Simulation summary

CdInSSb (R3m), Ag substituting for Cd, 1-in-7 replacement
functional: LDA
remark: doubtful: it includes the strain energy of another functional's geometry
ΔE_sub: 0.80 eV

AgHfZr (P4/nmm), Au substituting for Ag, 1-in-8 replacement
functional: PBEsol
ΔE_sub: -0.66 eV

Zn3Si3WO12 (R3), Hg substituting for Zn, 1 in 6
functional: OFR2
remark: doubtful: it includes the strain energy of another functional's geometry
ΔE_sub: 2.53 eV

Al2In6N5P3 (P1), Co substituting for Al (next to 1 N), 1-in-4 replacement
functional: HSE06
remark: doubtful: it includes the strain energy of another functional's geometry
ΔE_sub: 2.53 eV

HfPtSi (Pnma), Ir substituting for Pt, 1-in-8 replacement
functional: SG4
remark: doubtful: it includes the strain energy of another functional's geometry
ΔE_sub: 0.11 eV

AlF6NaTl2 (Fm-3m), Zn substituting for Tl, 1-in-8 replacement
functional: PET-OMat-S+D3(BJ) (machine-learned potential)
ΔE_sub: 2.36 eV

As2NbSi2Zr (P4mm), Hf substituting for Zr, 1-in-4 replacement
functional: r2SCAN+SOC
remark: doubtful: it includes the strain energy of another functional's geometry
ΔE_sub: 0.23 eV

Heusler GeLiNi2, Au substituting for Ni, 1-in-16 replacement
functional: AM05
remark: doubtful: it includes the strain energy of another functional's geometry
ΔE_sub: 0.66 eV